First-principles data

compound  system  functional  remark  result
amorphous indium gallium oxide with an atomic In:Ga ratio of 1:1  O atom (bonded to 1 In and 2 Ga at 1.78 to 2.05 Å), defect-free quenched configuration #1  LAK on r²SCAN geometries  such values missed their lab check; a learned potential made the glass  oxygen-17 quadrupolar coupling C_Q -4.11 MHz
a-InGaZnO4  O atom (bonded to 3 Ga at 1.83 to 2.11 Å), defect-free quenched configuration #1  LAK on r²SCAN geometries  such values missed their lab check; a learned potential made the glass  oxygen-17 quadrupolar coupling C_Q 5.72 MHz
amorphous mixed oxide of indium, gallium and zinc in the atomic proportions 1:4:1  O atom (bonded to 1 Ga and 3 Zn; 3.55 Å from the defect) at an O vacancy holding one H (charge +1; as H on metal; the missing O was bonded to 3 Ga; nearest metals Ga at 1.8 Å, Ga at 2.0 Å, Ga at 2.2 Å, Ga at 3.1 Å and Zn at 3.1 Å)  HSE06 on r²SCAN geometries  such values missed their lab check; a learned potential made the glass  oxygen-17 quadrupolar coupling C_Q 2.77 MHz
amorphous In-Ga-Zn oxide (In:Ga:Zn = 1:2:1)  O atom (bonded to 3 In and 1 Zn; 2.78 Å from the defect) at interstitial H (charge -1; as a hydroxyl; nearest metals In at 2.5 Å, In at 2.6 Å, In at 2.6 Å, Ga at 2.9 Å and In at 3.0 Å)  DFT (r2SCAN)  such values missed their lab check; a learned potential made the glass; it may ionize in a larger cell; metals trap two of the electrons, and in HSE06 such forms are almost never as stable as charge +1; includes a lasting rearrangement of the glass  oxygen-17 quadrupolar coupling C_Q 2.23 MHz; quadrupolar asymmetry 0.88
amorphous mixed oxide of indium, gallium and zinc in the atomic proportions 2:2:1  O atom (bonded to 2 In and 2 Ga at 1.85 to 2.57 Å), defect-free quenched configuration #7  DFT (r2SCAN)  such values missed their lab check; a learned potential made the glass  oxygen-17 quadrupolar coupling C_Q -4.27 MHz; quadrupolar asymmetry 0.53
amorphous In-Ga-Zn oxide (In:Ga:Zn = 10:1:1)  O atom (bonded to 4 In at 2.12 to 2.26 Å), defect-free, quenched sample 4  HSE06 on r²SCAN geometries  such values missed their lab check; a learned potential made the glass  oxygen-17 quadrupolar coupling C_Q 1.50 MHz
amorphous mixed oxide of indium, gallium and zinc in the atomic proportions 1:3:2  O atom (bonded to 2 Ga and 1 Zn; 3.28 Å from the defect) at an O vacancy (charge 0; the missing O was bonded to 1 In, 1 Ga and 1 Zn; nearest metals Zn at 1.7 Å, In at 2.0 Å, Ga at 2.6 Å, Zn at 3.2 Å and Ga at 3.6 Å)  DFT (r2SCAN)  such values missed their lab check; a learned potential made the glass  oxygen-17 quadrupolar coupling C_Q 5.59 MHz; quadrupolar asymmetry 0.27
amorphous mixed oxide of indium, gallium and zinc in the atomic proportions 3:1:2  O atom (bonded to 2 In and 1 Ga at 1.86 to 2.15 Å), defect-free quenched configuration #5  r²SCAN with semicore states  such values missed their lab check; a learned potential made the glass  oxygen-17 quadrupolar coupling C_Q 5.62 MHz
amorphous gallium zinc oxide with an atomic Ga:Zn ratio of 1:1  O atom (bonded to 2 Ga and 1 Zn; 3.81 Å from the defect) at interstitial H (charge -1; as H on metal; nearest metals Zn at 1.6 Å, Zn at 1.9 Å, Ga at 2.2 Å, Ga at 3.0 Å and Ga at 3.1 Å)  DFT (r2SCAN)  such values missed their lab check; a learned potential made the glass; usually not the lowest form at this charge  oxygen-17 quadrupolar coupling C_Q 4.75 MHz; quadrupolar asymmetry 0.31
amorphous mixed oxide of indium, gallium and zinc in the atomic proportions 2:1:2  O atom (bonded to 1 In and 2 Ga; to 2 In and 2 Ga without the defect; 3.85 Å from the defect) at interstitial H (charge -1; as a hydroxyl; nearest metals Zn at 2.3 Å, In at 2.5 Å, Zn at 2.5 Å, In at 2.6 Å and Ga at 2.7 Å)  HSE06 on r²SCAN geometries  such values missed their lab check; a learned potential made the glass; it may ionize in a larger cell; metals trap two of the electrons, and in HSE06 such forms are almost never as stable as charge +1; includes a lasting rearrangement of the glass; the sign means little, as η is near 1  oxygen-17 quadrupolar coupling C_Q 2.20 MHz
a-In2O3  O atom (of a hydroxyl; neighbours In at 2.18 Å (which has 5 O), In at 2.20 Å (6 O), In at 2.25 Å (5 O); H at 0.972 Å; 0.97 Å from the defect) at interstitial H (charge +1; as a hydroxyl; nearest metals In at 2.6 Å, In at 2.6 Å, In at 2.7 Å, In at 3.1 Å and In at 3.3 Å)  HSE06 on r²SCAN geometries  such values missed their lab check; a learned potential made the glass  oxygen-17 quadrupolar coupling C_Q -6.30 MHz; quadrupolar asymmetry 0.54
amorphous mixed oxide of indium, gallium and zinc in the atomic proportions 5:1:6  O atom (bonded to 2 In and 2 Zn at 2.02 to 2.20 Å), defect-free quenched configuration #4  LAK on r²SCAN geometries  such values missed their lab check; a learned potential made the glass  oxygen-17 quadrupolar coupling C_Q -3.24 MHz
amorphous indium zinc oxide with an atomic In:Zn ratio of 1:3  O atom (neighbours Zn at 1.93 Å (which has 4 O), Zn at 1.94 Å (4 O), Zn at 1.97 Å (4 O), Zn at 1.97 Å (4 O); 2.82 Å from the defect) at an O vacancy (charge 0; the missing O was bonded to 1 In and 3 Zn; nearest metals Zn at 1.7 Å, In at 1.9 Å, Zn at 2.1 Å, Zn at 2.4 Å and Zn at 3.2 Å)  DFT (r2SCAN)  such values missed their lab check; a learned potential made the glass; it may ionize in a larger cell; the sign means little, as η is near 1  oxygen-17 quadrupolar coupling C_Q -2.54 MHz; quadrupolar asymmetry 0.92
amorphous mixed oxide of indium, gallium and zinc in the atomic proportions 2:3:1  O atom (bonded to 2 In and 2 Ga at 1.90 to 2.37 Å), defect-free quenched configuration #2  r²SCAN with semicore states  such values missed their lab check; a learned potential made the glass  oxygen-17 quadrupolar coupling C_Q -2.90 MHz
amorphous mixed oxide of indium, gallium and zinc in the atomic proportions 1:1:2  O atom (bonded to 2 In and 2 Zn at 1.97 to 2.22 Å), defect-free quenched configuration #3  DFT (r2SCAN)  such values missed their lab check; a learned potential made the glass  oxygen-17 quadrupolar coupling C_Q 2.06 MHz; quadrupolar asymmetry 0.42
amorphous gallium zinc oxide with an atomic Ga:Zn ratio of 5:1  O atom (bonded to 2 Ga and 1 Zn; 3.01 Å from the defect) at an O vacancy (charge +2; the missing O was bonded to 2 Ga and 2 Zn; nearest metals Ga at 2.2 Å, Ga at 2.4 Å, Zn at 2.5 Å, Zn at 2.7 Å and Ga at 3.0 Å)  LAK on r²SCAN geometries  such values missed their lab check; a learned potential made the glass; includes a lasting rearrangement of the glass  oxygen-17 quadrupolar coupling C_Q -5.16 MHz
a-Ga2O3  O atom (bonded to 3 Ga; 3.33 Å from the defect) at an O vacancy (charge +2; the missing O was bonded to 3 Ga; nearest metals Ga at 2.1 Å, Ga at 2.4 Å, Ga at 3.0 Å, Ga at 3.2 Å and Ga at 3.5 Å)  LAK on r²SCAN geometries  such values missed their lab check; a learned potential made the glass; the structure isn't a minimum in HSE06; includes a lasting rearrangement of the glass  oxygen-17 quadrupolar coupling C_Q 4.37 MHz
amorphous In-Ga-Zn oxide (In:Ga:Zn = 2:1:1)  O atom (bonded to 2 In and 2 Zn; 3.91 Å from the defect) at an O vacancy holding one H (charge +1; as H on metal; the missing O was bonded to 2 In and 1 Ga; nearest metals In at 2.1 Å, In at 2.4 Å, Zn at 2.6 Å, Ga at 2.7 Å and Zn at 3.1 Å)  DFT (r2SCAN)  such values missed their lab check; a learned potential made the glass  oxygen-17 quadrupolar coupling C_Q -3.84 MHz; quadrupolar asymmetry 0.84
amorphous Ga-Zn oxide (Ga:Zn = 1:2)  O atom (bonded to 1 Ga and 2 Zn; to 2 Ga and 2 Zn without the defect; 3.09 Å from the defect) at interstitial H (charge -1; as H on metal; nearest metals Zn at 1.6 Å, Zn at 1.8 Å, Ga at 2.8 Å, Ga at 2.9 Å and Ga at 3.1 Å)  LAK on r²SCAN geometries  such values missed their lab check; a learned potential made the glass; usually not the lowest form at this charge  oxygen-17 quadrupolar coupling C_Q -3.17 MHz
amorphous indium gallium oxide with an atomic In:Ga ratio of 1:5  O atom (bonded to 1 In and 2 Ga; 2.77 Å from the defect) at an O vacancy holding one H (charge -1; as H on metal; the missing O was bonded to 1 In and 3 Ga; nearest metals Ga at 1.5 Å, Ga at 2.1 Å, Ga at 2.1 Å, In at 2.3 Å and In at 3.5 Å)  LAK on r²SCAN geometries  such values missed their lab check; a learned potential made the glass; metals trap two of the electrons, and in HSE06 such forms are almost never as stable as charge +1  oxygen-17 quadrupolar coupling C_Q 4.72 MHz
amorphous In-Zn oxide (In:Zn = 1:2)  O atom (bonded to 2 In and 2 Zn; 3.31 Å from the defect) at interstitial H (charge -1; as a hydroxyl; nearest metals In at 2.6 Å, Zn at 2.7 Å, In at 2.8 Å, Zn at 2.8 Å and Zn at 2.9 Å)  DFT (r2SCAN)  such values missed their lab check; a learned potential made the glass; metals trap two of the electrons, and in HSE06 such forms are almost never as stable as charge +1; includes a lasting rearrangement of the glass  oxygen-17 quadrupolar coupling C_Q -1.92 MHz; quadrupolar asymmetry 0.67
amorphous In-Ga oxide (In:Ga = 3:1)  O atom (bonded to 2 In and 1 Ga; 3.21 Å from the defect) at an O vacancy (charge +2; the missing O was bonded to 3 In and 1 Ga; nearest metals In at 2.4 Å, In at 2.4 Å, In at 2.7 Å, Ga at 3.0 Å and Ga at 3.5 Å)  HSE06 on r²SCAN geometries  such values missed their lab check; a learned potential made the glass; includes a lasting rearrangement of the glass  oxygen-17 quadrupolar coupling C_Q 5.45 MHz
amorphous indium gallium oxide with an atomic In:Ga ratio of 2:1  O atom (bonded to 4 In; to 3 In without the defect; 3.86 Å from the defect) at an O vacancy (charge 0; the missing O was bonded to 1 In and 2 Ga; nearest metals Ga at 2.0 Å, In at 2.1 Å, Ga at 2.3 Å, In at 2.4 Å and In at 3.2 Å)  HSE06 on r²SCAN geometries  such values missed their lab check; a learned potential made the glass; the sign means little, as η is near 1  oxygen-17 quadrupolar coupling C_Q 1.65 MHz
amorphous mixed oxide of indium, gallium and zinc in the atomic proportions 5:1:3  O atom (bonded to 3 In and 1 Zn; 3.47 Å from the defect) at interstitial H (charge +1; as a hydroxyl; nearest metals In at 2.3 Å, In at 2.5 Å, In at 2.6 Å, Ga at 2.6 Å and In at 3.2 Å)  HSE06 on r²SCAN geometries  such values missed their lab check; a learned potential made the glass; the sign means little, as η is near 1  oxygen-17 quadrupolar coupling C_Q 1.73 MHz